Pca2_1 HfO2 (111) slab in vacuum (4 cation layers), polar axis c, with 4 H2O taken up on each face and 1 × (H⁺ taken off on the positive face and H⁺ added on the negative face) per 45 Å² cell; r2SCAN+rVV10 (remark: not checked against measurements); (d_1,2 − d_bulk)/d_bulk for cation planes numbered from the +P face 0.2 %; (d_2,3 − d_bulk)/d_bulk for cation planes numbered from the +P face 0.0 %; (d_3,4 − d_bulk)/d_bulk for cation planes numbered from the +P face -0.3 %
a free-standing (100) film of 6 cation layers cut from cubic (fluorite, Fm-3m) CeO2, with 4 H2O taken up on each face per 29 Å² cell; r2SCAN+rVV10 (remark: not checked against measurements); relative change in interlayer spacing from the bulk value for cation layers 1 and 2 (layer 1 at the surface, mean of the two faces) 0.0 %; relative change in interlayer spacing from the bulk value for cation layers 2 and 3 (layer 1 at the surface, mean of the two faces) 0.0 %; relative change in interlayer spacing from the bulk value for cation layers 3 and 4 (layer 1 at the surface, mean of the two faces) 0.0 %
a free-standing (101) film of 5 cation layers cut from monoclinic (P21/c) ZrO2, bare; r2SCAN+rVV10 (remark: this method missed its lab check); relative change in interlayer spacing from the bulk value for cation layers 1 and 2 (layer 1 at the surface, mean of the two faces) -27.4 %; relative change in interlayer spacing from the bulk value for cation layers 2 and 3 (layer 1 at the surface, mean of the two faces) 16.4 %
Pca2_1 Hf0.5Zr0.5O2 (101) slab in vacuum (16 cation layers), polar axis c, Hf and Zr in alternate planes, bare; r2SCAN+rVV10 (remark: this method missed its lab check; it may have no barrier to the lower form; only metastable); (d_1,2 − d_bulk)/d_bulk for cation planes numbered from the +P face -25.9 %; (d_2,3 − d_bulk)/d_bulk for cation planes numbered from the +P face 13.3 %; (d_3,4 − d_bulk)/d_bulk for cation planes numbered from the +P face -5.5 %; (d_4,5 − d_bulk)/d_bulk for cation planes numbered from the +P face 1.7 %; (d_5,6 − d_bulk)/d_bulk for cation planes numbered from the +P face 0.8 %; (d_6,7 − d_bulk)/d_bulk for cation planes numbered from the +P face 0.8 %
isolated slab of 6 cation layers cleaved from bulk brookite TiO2 parallel to (100), indexed on a 9.2 × 5.4 × 5.1 Å cell, with 3 HF taken up on each face per 28 Å² cell; r2SCAN+rVV10 (remark: not checked against measurements); relative change in interlayer spacing from the bulk value for cation layers 1 and 2 (layer 1 at the surface, mean of the two faces) 0.6 %; relative change in interlayer spacing from the bulk value for cation layers 2 and 3 (layer 1 at the surface, mean of the two faces) 0.1 %; relative change in interlayer spacing from the bulk value for cation layers 3 and 4 (layer 1 at the surface, mean of the two faces) 0.1 %
free-standing wz-ZnO(0001) (bulk space group P6_3mc, thickness of 3 cation layers), bare, faces named by its polarization as cut; r2SCAN+rVV10 (remark: this method missed its lab check; the film left that phase as it relaxed, and what it became depends on the search); (d_1,2 − d_bulk)/d_bulk for cation planes numbered from the +P face -8.5 %; (d_2,3 − d_bulk)/d_bulk for cation planes numbered from the +P face -8.4 %
a free-standing (101) film of 6 cation layers cut from rutile (P42/mnm) SnO2, with 1 × (3 O replaced by 2 N) on each face per 27 Å² cell; r2SCAN+rVV10 (remark: not checked against measurements); relative change in interlayer spacing from the bulk value for cation layers 1 and 2 (layer 1 at the surface, mean of the two faces) -16.9 %; relative change in interlayer spacing from the bulk value for cation layers 2 and 3 (layer 1 at the surface, mean of the two faces) 0.6 %; relative change in interlayer spacing from the bulk value for cation layers 3 and 4 (layer 1 at the surface, mean of the two faces) -0.2 %
a free-standing (110) film of 10 cation layers cut from rock salt (Fm-3m) MgO, 2×2 cell, with 2 NH3 taken up on each face per 50 Å² cell; r2SCAN+rVV10 (remark: not checked against measurements); relative change in interlayer spacing from the bulk value for cation layers 1 and 2 (layer 1 at the surface, mean of the two faces) -2.7 %; relative change in interlayer spacing from the bulk value for cation layers 2 and 3 (layer 1 at the surface, mean of the two faces) 0.9 %; relative change in interlayer spacing from the bulk value for cation layers 3 and 4 (layer 1 at the surface, mean of the two faces) -0.1 %; relative change in interlayer spacing from the bulk value for cation layers 4 and 5 (layer 1 at the surface, mean of the two faces) 0.0 %; relative change in interlayer spacing from the bulk value for cation layers 5 and 6 (layer 1 at the surface, mean of the two faces) 0.1 %
substrate-free film with 6 layers of cations cut parallel to (100) from a theta-phase Al2O3 crystal (C2/m), indexed on a 11.8 × 2.9 × 5.6 Å cell, bare; r2SCAN+rVV10 (remark: this method missed its lab check); relative change in interlayer spacing from the bulk value for cation layers 1 and 2 (layer 1 at the surface, mean of the two faces) -0.1 %; relative change in interlayer spacing from the bulk value for cation layers 2 and 3 (layer 1 at the surface, mean of the two faces) -0.9 %; relative change in interlayer spacing from the bulk value for cation layers 3 and 4 (layer 1 at the surface, mean of the two faces) 0.0 %